Computed values

a shorted capacitor of polar (Pca21) Hf0.5Zr0.5O2 (111) between Rh(111) electrodes, 6 cation planes thick, ordered alloy, fcc Rh strained to fit the film, abrupt single-domain model, polarization counted from cubic fluorite, with 1/2 H added for each outermost cation at its top interface, polarized toward the top interface
functional: TASK on r2SCAN+rVV10 geometries
remark: the same calculation in HSE06 missed its lab check
electron barrier (interface that the polarization points away from): 2.46 eV
electron barrier (interface that the polarization points toward): 2.57 eV
hole barrier (interface that the polarization points away from): 2.86 eV
hole barrier (interface that the polarization points toward): 2.76 eV

an adatom of N on free-standing monolayer 1T-PtS2
functional: HSE
remark: the same atoms are lower as another defect; the spin is unsure; such sites, shapes and spins missed their lab check
net spin moment (charge +1): 0.0 μB

Ruddlesden-Popper Sr4Ti3O10 with 1 K for Sr and 1 Ta for Ti in 2 formula units, lowest arrangement found, stress-free, space group C2, the ideal Ruddlesden-Popper cell's axes a ≤ b
functional: LDA
remark: not checked against measurements
lattice constant a: 3.848 Å
lattice constant b: 3.849 Å
lattice constant c: 28.207 Å
volume per formula unit: 208.85 Å³
mean bond angle at the anions that join octahedra: 170.0 degrees

baddeleyite-type HfO2, F–Y complex (F_O–Y_Hf), charge -1, spin 1/2, on the O site with 3 Hf at a mean 2.08 Å, about C1 symmetry, nucleus: F with 2 Hf at 2.16 to 2.22 Å, 1 Y at 2.24 Å and 1 O at 2.47 Å, part of the defect, 2.16 Å from the atom with the most spin
functional: HSE
remark: in a test radical the isotropic part was over 25% off the all-electron value
principal ¹⁹F hyperfine value (smallest in size): 5.87 MHz
principal ¹⁹F hyperfine value (middle in size): 7.00 MHz
principal ¹⁹F hyperfine value (largest in size): 24.6 MHz
core-polarization part of the isotropic ¹⁹F hyperfine coupling: -2.23 MHz

pristine Pd(111), O atom (bonded to Ru, and to Pd of the surface; one of 3 alike) of intact adsorbed RuO4, adsorption density 0.95 nm⁻²
functional: r2SCAN on r2SCAN+rVV10 geometries
Bader charge of O (ground state): -0.72 e
Bader charge of O (with the core hole, counting its charge): -0.56 e
adsorbate's gain of Bader electrons with the core hole (which overstates the charge transfer): 0.87

grain-boundary diffusion of Ge along the (11-22)[1-100] symmetric tilt boundary of hcp Ru
functional: RPBE
remark: the same calculation in r2SCAN missed its lab check
energy of the substitutional Ge above the most stable state of Ge there: 0.00 eV
energy of the pair of substitutional Ge and a vacancy on Ru sites above the most stable state of Ge there: 1.74 eV

NH2 adsorbate on the W-terminated face of bare WC(0001), coverage 1.14 per nm², reacted: split into NH (on W) and H (on W), 1 N-H bond opened
functional: vdW-DF2
remark: the same calculation in r2SCAN+rVV10 missed its lab check; other products may be lower
reactive adsorption energy from the gas (negative if exothermic): -4.73 eV

ZnGaInO4 [P2/m], Mg–vacancy complex (Mg_Zn–Va_Zn), cation-ordered structure, total magnetic moment 1 μB for q = +1 and 0 μB for q = 0
functional: DD-r2SCAN
remark: one charge is never the lowest (negative U); such values missed their lab check
relaxation energy (charge +1, from the geometry of charge 0): 1.44 eV
Huang Rhys factor (charge +1, from the geometry of charge 0): 41
effective phonon energy (charge +1, along the +1/0 configuration coordinate): 32 meV
relaxation energy (charge 0, from the geometry of charge +1): 1.66 eV
Huang Rhys factor (charge 0, from the geometry of charge +1): 45
effective phonon energy (charge 0, along the +1/0 configuration coordinate): 34 meV

carbon on the oxygen site with added hydrogen near the interface of a-HfO2 on a-InGa3Zn2O8, depth in a-HfO2 = 0.1 Å, relative to interface 1
functional: TASK
remark: one site in one model; a metastable level in HSE06; the glass itself may hold the carrier; includes a wider rearrangement of the stack; its depth differs with its charge; the same calculation in HSE06 missed its lab check
transition level above valence band of amorphous InGa3Zn2O8 (+2/+1): 2.10 eV

gaseous Co(CO)(NO)(OH2), name: aqua(carbonyl)(nitrosyl)cobalt
functional: G0W0@ωB97X-D3(BJ)//ωB97X-D3(BJ)
remark: not checked against measurements; spin-contaminated
binding energy of occupied level 7 (counted from the highest, with levels of like energy grouped): 9.7 eV
binding energy of occupied level 8 (counted from the highest, with levels of like energy grouped): 13.7 eV
binding energy of occupied level 9 (counted from the highest, with levels of like energy grouped): 14.9 eV
binding energy of occupied level 10 (counted from the highest, with levels of like energy grouped): 14.9 eV
binding energy of occupied level 11 (counted from the highest, with levels of like energy grouped): 15.4 eV
binding energy of occupied level 12 (counted from the highest, with levels of like energy grouped): 15.5 eV

phosphorus occupying one selenium site in a single layer of 2H-WSe2 in vacuum with both in-plane lattice constants expanded by 2%
functional: rev-vdW-DF2
most stable charge with Fermi level in mid gap: -1 e

amorphous multicomponent oxide with In, Ga and Zn cations in a mole ratio of 1:4:1, O atom (bonded to 2 Ga and 1 Zn; 3.46 Å from the defect) at interstitial H (charge +1; as a hydroxyl; nearest metals Ga at 2.3 Å, Ga at 2.6 Å, In at 2.7 Å, Zn at 3.0 Å and Ga at 3.2 Å)
functional: r²SCAN
remark: such values missed their lab check; a learned potential made the glass
quadrupole coupling C_Q of ¹⁷O: -4.64 MHz
field-gradient asymmetry η: 0.46

zinc-blende GaAs [F-43m], Te–vacancy complex (Te_As–Va_Ga), charge 0, spin 1, about C3v symmetry, nucleus: As with 3 Ga at 2.44 to 2.46 Å, with the most spin, mean of 3 alike
functional: DD-PBE0 on HSE06 geometries
remark: the ground state is unsure; probably depends on the cell's size; rough, as it's sensitive to the k-mesh
quadrupole coupling eQVzz/h of ⁷⁵As: 32.4 MHz

MoSi2, (3 3 -2) face, C11b-type, unreconstructed (110) vicinal, most stable edge termination (PBEsol, chemical potentials at midpoint), lowest-coordinated atom Si (CN = 5), Si-rich by 1 atom per step period relative to stoichiometry
functional: RPBE on rescaled PBEsol geometries
remark: not checked against measurements
work function: 4.15 eV

non-crystalline In-Zn oxide of metal composition In:Zn = 1:2, H atom (of a hydroxyl; nearest O at 0.969 and 2.44 Å; its O has Zn at 2.05 Å (which has 4 O), Zn at 2.10 Å (5 O), In at 2.30 Å (6 O)) at interstitial H (charge +1; as a hydroxyl; nearest metals Zn at 2.4 Å, Zn at 2.5 Å, Zn at 2.6 Å, Zn at 2.7 Å and In at 2.7 Å)
functional: LAK on r2SCAN geometries
remark: such values missed their lab check, which had only other elements; a learned potential made the glass
quadrupole coupling C_Q of ²H: 0.296 MHz
field-gradient asymmetry η: 0.02

amorphous multicomponent oxide with In, Ga and Zn cations in a mole ratio of 2:1:3, O atom (bonded to 1 In, 1 Ga and 1 Zn; to 2 In, 1 Ga and 1 Zn without the defect; 2.65 Å from the defect) at interstitial H (charge -1; as H on metal; nearest metals Ga at 1.6 Å, In at 2.1 Å, In at 2.9 Å, Zn at 3.4 Å and Ga at 3.7 Å)
functional: HSE06 on r2SCAN geometries
remark: such values missed their lab check; a learned potential made the glass; usually not the lowest form at this charge; includes a lasting rearrangement of the glass
quadrupole coupling C_Q of ¹⁷O: 3.70 MHz

the transition state of the gas-phase ligand exchange Ti(N(CH3)2)3Cp + AlCl3 → Ti(N(CH3)2)2CpCl + Al(N(CH3)2)Cl2, singlet path
functional: ωB97X-D3(BJ)
magnitude of the imaginary frequency: 60 cm-1
total Hirshfeld charge on the first reactant's atoms: 0.20 e

amorphous ZrO2 film on amorphous Al2O3, O atom (bonded to 3 Zr at 2.05 to 2.11 Å; 2.3 Å from the defect's centre; 1.6 Å into the amorphous ZrO2 from the interface) at an O vacancy (charge -1; spin moment 1 μB; 1.9 Å into the amorphous ZrO2 from the interface) in a stack
functional: PBEsol ΔSCF on HSE06 geometries
remark: atoms' shifts narrowly missed their lab check; one small model of the interface
initial-state part of the O 1s shift (relative to the mean line inside the amorphous ZrO2 without the defect): 0.02 eV
final-state (screening) part of the O 1s shift (relative to the mean line inside the amorphous ZrO2 without the defect): 0.02 eV

β-Ga2O3 [C2/m], In–vacancy complex (In_Ga–Va_O), charge +1, spin 1/2, on the Ga site with 4 O at a mean 1.84 Å and the O site with 3 Ga at a mean 1.91 Å, about Cs symmetry, nucleus: Ga with 5 O at 1.90 to 2.03 Å, 3.31 Å from the atom with the most spin, mean of 2 alike
functional: PBEsol on HSE06 geometries
remark: this charge is never the stable one; the isotropic part lacks core polarization
isotropic ⁶⁹Ga hyperfine coupling a: 83.6 MHz
axial ⁶⁹Ga hyperfine coupling b (A∥ = a + 2b): 7.01 MHz

C-decorated Σ3(110) twist GB in bcc-W, solute concentration per unit boundary area: 1.17 nm⁻²
functional: r²SCAN
remark: this method missed its lab check
segregation energy from its most stable site in bulk W (negative if bound) (most stable site): -1.61 eV

sapphire (Al2O3), As substituting for Al (As_Al), net magnetization 1 μB (q = -3), 0 μB (q = -4), metastable geometry for q = -4
functional: HISS
remark: one charge is never the lowest (negative U); an unsure charge correction; such values missed their lab check
vertical photoionization energy (electron release from charge -4): 3.27 eV
vertical emission energy if radiative (hole capture at charge -4): 6.17 eV

BN [F-43m], Mg on B's site next to Mg on B's site, charge 0, spin 1, about C2v symmetry, nucleus: B with 4 N at 1.47 to 1.59 Å, 1.47 Å from the atom with the most spin, mean of 2 alike
functional: PBEsol on HSE06 geometries
remark: probably depends on the cell's size; a mean over unlike nuclei or directions; the sign means little, as η is near 1
quadrupole coupling eQVzz/h of ¹¹B: 0.51 MHz

HCHO* → HCO* + H* on Ir(111) already carrying 2.9 × 10¹⁴ PF3/cm², supercell area of 1.03 nm²
functional: r2SCAN+rVV10//rev-vdW-DF2
remark: not checked against measurements
reaction energy (each species adsorbed separately): -0.68 eV

cadmium-doped wurtzite ZnS (8.33% of cation sites), stress-free, Zn44Cd4S48 SQS supercell, one configuration
functional: GGA-PBEsol
remark: not checked against measurements
static permittivity perpendicular to c (at fixed strain): 8.77
static permittivity along c (at fixed strain): 9.32
optical permittivity perpendicular to c: 6.01
optical permittivity along c: 6.14